First-principles data

r2SCAN gives ZrLa₄N₄ (space group C2/m, No. 12) (rich: N) a surface energy of the most stable facet and termination in the N-rich limit of 0.57 J m⁻² and a Φ (lowest-energy face, lowest-energy termination, N-rich limit) of 2.49 eV.

r2SCAN predicts that AgZr₄N₂ (space group Cmcm, No. 63) has a formation enthalpy of -1.2 eV per atom.

evGW0 from r²SCAN gives Au₂SiO₃ (space group P2₁2₁2₁, No. 19) a minimum direct band gap (evGW0) of 2.61 eV.

r2SCAN gives WZr₁₆Pb₁₅O₄₈ (space group P1, No. 1) a formation enthalpy of -2.7 eV per atom.